| Formula | Space group | Functional | V/N [Å^3/atom] |
|---|---|---|---|
| Sc2SnSe5 | P-6m2 | r2SCAN+rVV10 | 25.2 |
| NiBe₄O₅ | #31 | r2SCAN+U | 7.5 |
| Te₂Se₂O₃ | #4 | r2SCAN+rVV10 | 21.3 |
| ScVWO7 | P21/c | r2SCAN+rVV10 | 12.4 |
| CuCoO₅As | #2 | r2SCAN+U+rVV10 | 10.8 |
| AlCoCu₄Li₂Cs₄F₂₄ | #1 | r2SCAN+U | 14.4 |
| MgCuOF₂ | #9 | DFT-r2SCAN | 10.8 |
| In2NbO3 | P21 | DFT-r2SCAN | 16.9 |